Crystal, Space group, System, Functional, Remark, Result
"breaking of the silicon–oxygen bond of Si(OH)₃-OSi(OH)₃, a cluster mimicking SiO₂, by the F⁻ anion with the NH₄⁺ cation in water", -, "3 further explicit waters, etchant at 1 mol/L, its parts already together, associative path", ωB97M-V/C-PCM//B3LYP-D4, this method missed its lab check, "ΔG‡(25 °C, largest rise from reactants or any earlier minimum) 49.9 kJ/mol; base-10 logarithm of the per-bond Eyring rate in s⁻¹ at 25 °C and a pre-associated etchant concentration of 1 mol L⁻¹ 4.1"
interstitial O near the interface of amorphous HfO2 on amorphous InGaZn4O7, -, "3.3 Å into the amorphous InGaZn4O7 from interface 1, bonded to 1 O + 2 Zn at charge 0, bonded to 1 Hf + 3 Zn at charge -2", TASK, one site in one model; a metastable level in HSE06; the glass itself may hold the carrier; includes a wider rearrangement of the stack; the defect moves or rebonds away from this site; not converged with the cell's size; its depth differs with its charge; the same calculation in HSE06 missed its lab check, (-1/-2) charge transition level above the a-InGaZn₄O₇ VBM 0.36 eV
gas-phase reaction SiMeF3 → SiF3 + Me, -, -, r2SCAN-D4//PBE0-D3(BJ), -, "bond dissociation enthalpy, ΔH_298 398.3 kJ/mol"
amorphous phase of In-Ga-Zn-O with 1:1:2 cation stoichiometry, -, "O atom (bonded to 4 Zn; 2.18 Å from the defect) at an O vacancy (charge 0; the missing O was bonded to 1 In, 1 Ga and 2 Zn; nearest metals Zn at 1.6 Å, In at 1.9 Å, Zn at 2.3 Å, Ga at 2.5 Å and Zn at 3.2 Å)", HSE06 on r2SCAN geometries, such values missed their lab check; a learned potential made the glass; it may ionize in a larger cell; includes a lasting rearrangement of the glass, ¹⁷O quadrupolar coupling constant C_Q 1.62 MHz
SnCl₄ + HCOOH → Sn(HCOO)Cl₃ + HCl (gas-phase protonolysis), -, -, transition-state theory with Eckart tunneling on r2SCAN-D4//ωB97X-D3(BJ), the same calculation in ωB97M-V missed its lab check on rates, log₁₀[k∞(100 °C)/(cm³ molec⁻¹ s⁻¹)] -19.5; log₁₀[k∞(200 °C)/(cm³ molec⁻¹ s⁻¹)] -18.4; log₁₀[k∞(300 °C)/(cm³ molec⁻¹ s⁻¹)] -17.6; log₁₀[k∞(400 °C)/(cm³ molec⁻¹ s⁻¹)] -17.0
VSi2, P6222, "free-standing 0.35 nm thick (10-10) film, 5 atomic layers, both faces Si-terminated and cut 0.64 Å above the next Si layer", DFT (r2SCAN), "not checked against measurements; magnetic here, unlike the bulk, perhaps spuriously", formation energy per atom relative to the bulk compound at 0 K (chemical potential of excess atoms taken from silicon in the diamond structure) 0.762 eV/atom; surface energy per nominal area at 0 K (excess atoms referenced to diamond-cubic Si) 1.70 J/m2
amorphous phase of In-Ga-Zn-O with 3:1:2 cation stoichiometry, -, "O atom (bonded to 1 In and 2 Ga; 2.53 Å from the defect) at interstitial H (charge -1; as H on metal; nearest metals In at 1.7 Å, Ga at 2.9 Å, In at 3.0 Å, In at 3.4 Å and In at 3.4 Å)", LAK on r2SCAN geometries, such values missed their lab check; a learned potential made the glass; usually not the lowest form at this charge, ¹⁷O quadrupolar coupling constant C_Q 5.88 MHz
glassy Ga₂O₃, -, "Ga atom (bonded to 4 O; 3.98 Å from the defect) at interstitial H (charge -1; as H on metal; nearest metals Ga at 1.6 Å, Ga at 2.1 Å, Ga at 2.8 Å, Ga at 2.8 Å and Ga at 3.5 Å)", HSE06 on r2SCAN geometries, such values missed their lab check; a learned potential made the glass; usually not the lowest form at this charge, ⁷¹Ga NMR quadrupolar coupling parameter C_Q 11.7 MHz
Cl-terminated Si(100)-(2×1) (one Cl per dimer atom), -, "etch step (*O)(*Si)(*SiCl)SiCl + Cl2(g) → (*O)(*Si)SiCl2 + *SiCl2 (Cl2 breaking the Si-Si dimer bond; O inserted in one of its back bonds), 1.18 nm² cell", HSE06-D3(BJ)//r2SCAN+rVV10 with a ωB97M-V cluster correction, not checked against measurements, adsorption energy E_ads before reaction (negative = exothermic) -0.19 eV
monoclinic hafnium oxide, #14, "F substitutional on O, threefold O site, charge -1", hybrid DFT (HSE06), -, shortest F–Hf interatomic distance 2.11 angstrom; F–Hf stretching force constant for the nearest Hf atom 4.7 eV/Å²; distance between F and its 2nd closest neighboring Hf atom 2.16 angstrom; F–Hf stretching force constant for the 2nd nearest Hf atom 4.3 eV/Å²; distance between F and its 3rd closest Hf neighbor 2.28 angstrom; k_stretch(F–Hf) for the 3rd nearest Hf 0.8 eV/Å²
the gas-phase dissociation AsCl2(NHtBu) → AsCl(NHtBu) + Cl, -, -, PBE0-D3(BJ)//ωB97X-D3(BJ), not checked against measurements, bond dissociation energy at 0 K 3.33 eV
amorphous InGaZnO₄ with 6.9 OH/nm², -, "tricarbonyl(trimethylenemethane)ruthenium adsorbed on a full inhibitor layer of (dimethylamino)trimethylsilane (bound by SiMe3(NMe2) + H* → SiC3H9* + C2H7N; 3.4 per nm²), 1.16 nm² cell", rev-vdW-DF2//r2SCAN+rVV10, not checked against measurements; one patch of a glass that a learned potential made; the slab has a lower form, "molecular E_ads, negative for exothermic adsorption -0.37 eV"
hydrogenated amorphous silicon carbide (SiC:H) with 42% H (modelled as Si40C44H60), -, "reaction Si-H + HCl → Si-Cl + H2 of one molecule with one Si-H bond, at one 1.51 Å bond picked as typical, with the attacked Si bonded to 1 H and 3 C, and the leaving H to 1 Si", r2SCAN on r2SCAN+rVV10 geometries, not checked against measurements; the glass is a bond-switching model, reactant complex energy with respect to the isolated molecule and the empty glass 0.35 eV
"Mo growth on Mo(321) by thermal ALD, half-cycle A: Mo(C₆H₆)₂, half-cycle B: H₂", -, "doses: 10 Pa for 2 s then 100 Pa for 10 s, with 5 s purges", a mean-field microkinetic model on RPBE//rev-vdW-DF2 (worse than guessing on published processes), "this model missed its lab check; every site acts as a step edge in the model; the precursor already loosens a ligand as it lands; the model has no sink for the precursor's carbon, so any that stays limits growth; saturation is unsure, as dense layers rebuild the surface; self-limited growth", net Mo atom uptake per ALD cycle at 100 °C 0.68 atoms/nm²
interstitial H in amorphous In-Ga oxide (In:Ga = 1:1), -, "180-atom sample no. 4, Fermi level at the conduction band minimum, against ½H2", HISS, a learned potential made the glass; not checked against measurements, "formation energy E^f[X^q] of the lowest-energy site, q = +1 -0.84 eV; lowest formation energy over sites at charge -1, considering only hydride configurations at -1 0.29 eV"
"Si0.5Ge0.5(100)-(2×1), with one H on each dimer atom", -, "O atom (in O2; bonded to O, and to Ge of the surface) of reacted O3 (split into O (on Si) and O2 (on Ge and Si)), coverage 0.82 per nm²", r2SCAN on r2SCAN+rVV10 geometries, "one random arrangement of the alloy; other products may be lower; less sure, as electrons probably drifted into a level that the hole pulls down", Bader charge of O with the core hole (hole charge included) -0.34 e; extra electrons in the adsorbate's Bader volumes with the core hole relative to the ground state (overestimate of charge transfer) 0.49
single Cu adatom on the Co(0001) surface alloy with 25 at.% Ru in the outermost layer, -, -, transition-state theory on RPBE, not checked against measurements; the added element's arrangement is assumed, single-path hopping rate in the most favourable direction at 25 °C 9.4e+09 s⁻¹; single-path hopping rate in the most favourable direction at 100 °C 2.6e+10 s⁻¹
bare (110) face of NiAl, -, "Al atom (bonded to 3 C, and to 2 Ni and Al of the surface) of intact adsorbed AlEt3, coverage 1.08 per nm²", RPBE ΔSCF on r2SCAN+rVV10 geometries, "its lab check passed, but had no case like this", Al 2p3/2 CLS relative to the substrate component -0.12 eV
gaseous SiFBrI2⁺, -, "doublet, cation of: bromofluorodiiodosilane", ωB97X-D3(BJ), -, Hirshfeld Nα − Nβ for the Br atom 0.00; integrated spin density on each I atom (Hirshfeld partitioning) 0.50
gaseous CH3NCH2, -, -, PBE0-D3(BJ), -, total dipole moment 1.51 D; HOMO energy -7.38 eV; theoretical HOMO–LUMO energy gap 6.93 eV; vibrational energy at 0 K 179.2 kJ/mol; S°(298 K) 260 J/(mol K)
the gas-phase dissociative ionization e⁻ + GaH(NMe2)2 → Ga(NMe2)2⁺ + H + 2 e⁻, -, -, r2SCAN-D4//ωB97X-D3(BJ), not checked against measurements, thermodynamic threshold (T = 0 K) 9.66 eV
amorphous Ta₂O₅ with 4.7 OH/nm², -, "reaction O-H* + MoO2Cl2 → O-MoO2Cl* + HCl at a full inhibitor layer of aniline (bound by aniline + OH* → C6H6N* + H2O; 3.9 per nm²), less one molecule per cell,, 1.27 nm² cell, gas at 10 Pa", transition-state theory on optB88-vdW//r2SCAN+rVV10, not checked against measurements; one patch of a glass that a learned potential made; the slab has a lower form; with estimated vibrations, "common logarithm of the net per-site reaction rate in s⁻¹ at 250 °C, competition from other reactions ignored 0.0; common logarithm of the net per-site reaction rate in s⁻¹ at 400 °C, competition from other reactions ignored -0.1; common logarithm of the net per-site reaction rate in s⁻¹ at 550 °C, competition from other reactions ignored -0.2"
"Cl⁻ formation from gaseous SeHCl by electron-induced ion-pair dissociation, leaving SeH⁺", -, -, r2SCAN-D4//ωB97X-D3(BJ), not checked against measurements, thermodynamic threshold (T = 0 K) 8.78 eV
perovskite BaTiO₃ with 1 Mg and 2 Ta both substituting for Ti per 8 formula units, -, "lowest arrangement found, stress-free, space group Cm", HSE06 on r2SCAN+rVV10 geometries, not checked against measurements, theoretical VBM–CBM gap 3.69 eV
hydrogenation of hfac* by CH₃CH₂OH* to hfacH* and CH₃CH₂O* on Ir(111), -, "Hhfac: hexafluoroacetylacetone (enol), hfac: hexafluoroacetylacetonate", harmonic transition-state theory on optB88-vdW//rev-vdW-DF2, the same calculation in rev-vdW-DF2 missed its lab check on barriers, "log10 of the reverse rate constant in s⁻¹ at 300 °C, per site at unit coverages 13.1"
ligand exchange [Sr(H₂O)₉]²⁺ + H₃SiO₄⁻ ⇄ [Sr(H₃SiO₄)(H₂O)₆]⁺ + 3 H₂O in aqueous medium, -, "ligand, in any protonation state: silicate", r2SCAN-D4/SMD//B3LYP-D4 with 12 explicit outer waters, the same calculation in ωB97M-V/SMD missed its lab check; the method's mean absolute error on like measurements is 1.9 log units, base-10 logarithm of the binding constant K at 25 °C -2.5
gas-phase reaction SeClBr → SeCl + Br, -, -, a collision-limit estimate on ωB97M(2)//PBE0-D3(BJ), not checked against measurements, "maximum possible log10 k∞ at 200 °C, k∞ in s⁻¹ -6.5; maximum possible log10 k∞ at 300 °C, k∞ in s⁻¹ -2.7; maximum possible log10 k∞ at 400 °C, k∞ in s⁻¹ 0.0"
amorphous SiO₂ with 4.1 OH/nm², -, "reaction [C2F3O2]* + Ru(EtCp)2 → EtCp* + [C2F3O2]Ru(EtCp) (Ru(EtCp)2 = bis(ethylcyclopentadienyl)ruthenium) at a full inhibitor layer of CF3COOH (bound by CF3COOH + OH* → C2O2F3* + H2O; 3.4 per nm²), 1.45 nm² cell, gas at 10 Pa", transition-state theory on rev-vdW-DF2//r2SCAN+rVV10, "not checked against measurements; crowded by its periodic images; from a constrained structure, not a true saddle; one patch of a glass that a learned potential made; the slab has a lower form; with estimated vibrations", "common logarithm of the net per-site reaction rate in s⁻¹ at 150 °C, competition from other reactions ignored -36.6; common logarithm of the net per-site reaction rate in s⁻¹ at 250 °C, competition from other reactions ignored -30.2; common logarithm of the net per-site reaction rate in s⁻¹ at 350 °C, competition from other reactions ignored -25.9"
amorphous InGaO_x (In/Ga = 3/1), -, "O atom (bonded to 1 In and 2 Ga; 1.83 Å from the defect) at interstitial H (charge -1; as a hydroxyl; nearest metals In at 2.7 Å, In at 2.7 Å, In at 2.7 Å, Ga at 2.8 Å and In at 3.2 Å)", DFT (r2SCAN), "not checked against measurements; a learned potential made the glass; metals trap two of the electrons, and in HSE06 such forms are almost never as stable as charge +1; includes a lasting rearrangement of the glass; without the cell's charged background, about 0.2 eV higher per unit of positive charge; with the core hole its sign may differ", initial-state O 1s core-level binding energy shift relative to the O average in the defect-free film 0.54 eV; initial-state O 1s core-level binding energy shift relative to the same atom in the defect-free structure 0.41 eV
AlMe3 adsorbed on β-Si3N4(10-10) with 4.5 NH2 and 4.5 NH per nm², -, "coverage 0.76 per nm², intact", rev-vdW-DF2//r2SCAN+rVV10, not checked against measurements, E_ads (vs. ½ Al2Me6) -1.01 eV
gallium phosphide (GaP), -, "interstitial N diffusion, path: the lowest for long-range travel, charge -1", DFT (r2SCAN), not checked against measurements, "activation energy for migration 1.91 eV; ΔVm (> 0 if the migration barrier rises under compression) 0.6 Å^3; strain derivative of the migration barrier for biaxial strain in the (001) plane (tensile positive), minimum over orientations -24 meV/%; strain derivative of the migration barrier for biaxial strain in the (001) plane (tensile positive), maximum over orientations 37 meV/%; lowest (signed) strain coefficient of the migration energy among orientations, under uniaxial tension along [110] -21 meV/%; upper limit over orientations of the slope of hopping barrier versus tensile strain, uniaxial loading along [110] 58 meV/%"
clean p(2×2)-reconstructed Ge(100) surface with asymmetric dimers, -, "reaction SiHCl3 → SiHCl2* + Cl*, 1.28 nm² cell, gas at 10 Pa", transition-state theory on r2SCAN+rVV10, this method missed its lab check on sticking probabilities; a lower path may exist, "Arrhenius activation energy for reaction from the adsorbed state (250 °C) 0.44 eV; log10 of the prefactor of the reaction from the adsorbed state in s⁻¹ at 250 °C 12.1; log10 of the forward rate constant from the adsorbed state (s⁻¹) at 250 °C 7.9; log10 of the rate constant of the reverse reaction in s⁻¹ at 250 °C -3.3; log10 of forward reaction events per site per second at 250 °C, disregarding the reverse reaction -0.2"